Formula	Space group	Functional	Theoretical least direct gap [eV]
BaC2	Cmce, No. 64	hybrid DFT (HSE06)	3.52
MgZrAs2Se6	R3, No. 146	r2SCAN+rVV10	1.30